Computed values

Q: What does DFT-PBEsol give for TiFeIrAl [F4̄3m]?
A: The cell volume per atom is 13 A^3/atom.

Task: estimate the DFT-PBEsol result for MoWV₈ [P4/m] (1/1 superlattice).
Answer: cell volume per atom 14 A^3/atom

Q: What does DFT-PBEsol give for SrCuO₂ [Cmcm]?
A: The cell volume per atom is 14 A^3/atom.

Q: What does SevenNet-0 (machine-learned potential) give for BaPd2Ga [R-3m]?
A: The cell volume per atom is 24 A^3/atom.

Q: What does HISS give for Pb₂SeS [P4/mmm] (1/1 superlattice)?
A: The cell volume per atom is 28 A^3/atom.

Q: What does DFT-r2SCAN give for LaYPt₄Ga₄ [P4/nmm] (2/2 superlattice)?
A: The cell volume per atom is 19 A^3/atom.

Q: What does DFT-r2SCAN give for HfCu₃ [Pm3̄m]?
A: The cell volume per atom is 14 A^3/atom.

Task: estimate the DFT-PBEsol result for La₂Au₈InAg [P4̄m2] (1/1 superlattice).
Answer: cell volume per atom 20 A^3/atom

Task: estimate the DFT (LDA) result for Ta2WFe [P4/mmm].
Answer: cell volume per atom 15 A^3/atom

Q: What does DFT-r2SCAN give for Hf₂NiCu₃AlGa [P3m1] (3/3 superlattice)?
A: The cell volume per atom is 15 A^3/atom.

Q: What does DFT-HSE06 give for Cr₆SnGe [P3̄m1] (2/2 superlattice)?
A: The cell volume per atom is 13 A^3/atom.

Task: estimate the PET-MAD-S 1.6 (machine-learned potential) result for InGaBiAs [P4̄m2] (2/2 superlattice).
Answer: cell volume per atom 30 A^3/atom